Calculated properties

O vacancy plus added NH near the interface between amorphous SiO₂ and the amorphous InGaZnO₄ beneath it, 1.3 Å into the a-InGaZnO₄ from interface 1 by HSE (remark: one site in one model; the passivant doesn't stay bonded at the defect; this method missed its lab check) → isotropic N-14 hyperfine coupling constant of the atom with the largest spin density, charge state +4 26.6 MHz
N on O's site with added H near the interface of amorphous HfO2 on amorphous InGaZn4O7, 6.7 Å into the amorphous InGaZn4O7 from interface 1 by HSE (remark: one site in one model; the passivant doesn't stay bonded at the defect; its depth differs with its charge; this method missed its lab check) → isotropic N-14 hyperfine coupling constant of the atom with the largest spin density, charge state +3 32.3 MHz
an O vacancy with added N near the interface of amorphous Al2O3 on amorphous InGaZnO4, 0.4 Å into the amorphous Al2O3 from interface 2 by HSE (remark: one site in one model; this method missed its lab check) → isotropic N-14 hyperfine coupling constant of the atom with the largest spin density, charge state 0 21.2 MHz
an O vacancy with 2 N in place of 2 O beside it near the interface of amorphous Al2O3 on amorphous In3GaZn2O8, 0.4 Å into the amorphous Al2O3 from interface 1 by HSE (remark: one site in one model; this method missed its lab check) → isotropic N-14 hyperfine coupling constant of the atom with the largest spin density, charge state +1 29.3 MHz
amorphous Al₂O₃/bixbyite In₂O₃(001) heterostructure containing a near-interface N_O center with extra H, 7.2 Å away from interface 1, within the bixbyite In₂O₃ by HSE (remark: one site in one model; the passivant doesn't stay bonded at the defect; this method missed its lab check) → isotropic N-14 hyperfine coupling constant of the atom with the largest spin density, charge state +3 28.1 MHz
O vacancy whose neighbors include 2 N in place of 2 O, near the interface of a-Al₂O₃ on a-InGaZn₄O₇, 0.2 Å into the a-Al₂O₃ from interface 1 by HSE (remark: one site in one model; this method missed its lab check) → isotropic N-14 hyperfine coupling constant of the atom with the largest spin density, charge state +1 19.1 MHz
O vacancy plus added NH near the interface between amorphous HfO₂ and the amorphous InGa₃Zn₂O₈ beneath it, 0.7 Å into the a-InGa₃Zn₂O₈ from interface 1 by HSE (remark: one site in one model; the passivant doesn't stay bonded at the defect; this method missed its lab check) → isotropic N-14 hyperfine coupling constant of the atom with the largest spin density, charge state +4 20.9 MHz
interstitial H near the Si₃N₄/GaN interfaces on both polar faces, in amorphous Si₃N₄, 0.9 Å from interface 2 with N-face GaN(000-1), bonded to 1 N in charge state +1 and to 1 Si in charge state -1 by HSE (remark: one site in one model; this method missed its lab check) → isotropic N-14 hyperfine coupling constant of the atom with the largest spin density, charge state 0 36.7 MHz
N dangling bond (backed by two Si) with added H near the interface of SiO2 on Si3N4, 6.6 Å into the a-Si₃N₄ from interface 2 by HSE (remark: one site in one model; this method missed its lab check) → isotropic N-14 hyperfine coupling constant of the atom with the largest spin density, charge state +1 17.0 MHz
O vacancy plus added NH near the interface between amorphous HfO₂ and the amorphous In₂O₃ beneath it, 1.0 Å into the a-HfO₂ from interface 1 by HSE (remark: one site in one model; the passivant doesn't stay bonded at the defect; its depth differs with its charge; this method missed its lab check) → isotropic N-14 hyperfine coupling constant of the atom with the largest spin density, charge state +4 16.6 MHz
an O vacancy with added N near the interface of amorphous Al2O3 on amorphous InGa3Zn2O8, 0.7 Å into the amorphous Al2O3 from interface 1 by HSE (remark: one site in one model; this method missed its lab check) → isotropic N-14 hyperfine coupling constant of the atom with the largest spin density, charge state 0 21.3 MHz